When a Sc–Ga defect pair (Sc_Zr–Ga_Zr) in monoclinic zirconium dioxide (charge -1, spin 1/2, about C1 symmetry, nucleus: Zr with 7 O at 2.05 to 2.29 Å, 4.75 Å from the atom with the most spin) is calculated with DFT-HSE06 (remark: this charge is never the stable one; the isotropic part lacks core polarization), the axial hyperfine parameter b of ⁹¹Zr (defined by A∥ = a + 2b) is -0.59 MHz.